Simulation summary

An O vacancy (charge -1; spin moment 1 μB; 0.4 Å into the amorphous SiO2 from the interface; nearest its centre are Si at 1.4 Å, Si at 1.5 Å and O at 2.2 Å) in a stack of SiO2-on-Si3N4 structure was studied in PBEsol on HSE06 geometries (remark: atoms' shifts narrowly missed their lab check; one small model of the interface; the carrier is trapped on other atoms nearby), where its initial-state ΔBE(Si 2p) due to the defect (single atom, 3rd highest ΔBE of 3 site types 3.7 Å from defect center) equals -0.63 eV, its defect-induced Si 2p BE shift without final-state effects (one atom 3.7 Å from the defect center, 2nd highest signed value of the 3 site types there) equals -0.53 eV, its change in Si 2p binding energy on introducing the defect (initial-state model, single-atom value, highest among 3 kinds of site 3.7 Å from the defect centre) equals -0.44 eV, its initial-state shift in the 2p binding energy of one silicon atom caused by the defect centered 3.8 Å away equals -0.36 eV and its initial-state shift in the 1s binding energy of one oxygen atom caused by the defect centered 3.8 Å away equals -0.35 eV.
A regular Si-Si bond with added 2 F (charge 0; 1.1 Å into the amorphous SiO2 from the interface; nearest its centre are Si at 1.2 Å, F at 1.4 Å and O at 1.5 Å) in a stack of SiO2 on Si(001) was studied in PBEsol on HSE06 geometries (remark: atoms' shifts narrowly missed their lab check; one small model of the interface; atoms move off their sites), where its initial-state shift in the 2p binding energy of one silicon atom caused by the defect centered 1.2 Å away equals 0.42 eV, its initial-state shift in the 1s binding energy of one oxygen atom caused by the defect centered 1.5 Å away equals -0.15 eV, its change in O 1s binding energy on introducing the defect (initial-state model, single atom, lower in value of 2 kinds of site 1.9 Å from the defect centre) equals -0.11 eV, its defect-induced O 1s core-level binding energy shift (initial-state approximation, single atom at 1.9 Å from the defect centre, higher-valued of 2 groups there) equals -0.01 eV, its initial-state shift in the 2p binding energy of one silicon atom caused by the defect centered 2.7 Å away equals 0.61 eV and its initial-state shift in the 2p binding energy of one silicon atom caused by the defect centered 2.8 Å away equals -0.02 eV.
A Si vacancy (charge +1; spin moment 1 μB; 5.3 Å into the 4H-SiC from the interface; nearest its centre are C at 0.5 Å, C at 1.7 Å and C at 1.7 Å) in a stack of SiO2/4H-SiC(11-20) interface was studied in PBEsol on HSE06 geometries (remark: atoms' shifts narrowly missed their lab check; one small model of the interface; atoms move off their sites), where its defect-induced ΔEB(Si 2p) (initial state, averaged over 4 atoms 3.1 Å from the defect center, lower of 2 distinct values there) equals 0.27 eV, its defect-induced Si 2p core-level binding energy shift (initial-state approximation, single atom at 3.1 Å from the defect centre, higher-valued of 2 groups there) equals 0.90 eV, its mean defect-induced chemical shift of the silicon 2p binding energy (initial state, 2 atoms at 3.2 Å from the defect centre) equals 0.89 eV and its initial-state shift in the 1s binding energy of one carbon atom caused by the defect centered 3.6 Å away equals 0.65 eV.
Within PBEsol on HSE06 geometries, a Si dangling bond (backed by two N and one O) (charge +1; 3.6 Å into the amorphous Si2N2O from the interface; nearest its centre are Si at 0.0 Å, N at 1.6 Å and O at 1.7 Å) in a stack of Si2N2O/Si(001) (remark: atoms' shifts narrowly missed their lab check; one small model of the interface) is found to have an initial-state shift in the 2p binding energy of one silicon atom caused by the defect centered 0.0 Å away of 1.51 eV, an initial-state shift in the 1s binding energy of one nitrogen atom caused by the defect centered 1.6 Å away of 0.81 eV, an initial-state shift in the 1s binding energy of one oxygen atom caused by the defect centered 1.7 Å away of 0.98 eV, an initial-state shift in the 1s binding energy of one nitrogen atom caused by the defect centered 1.7 Å away of 0.71 eV, an initial-state shift in the 1s binding energy of one nitrogen atom caused by the defect centered 1.9 Å away of 2.01 eV and an initial-state shift in the 2p binding energy of one silicon atom caused by the defect centered 2.4 Å away of 1.04 eV.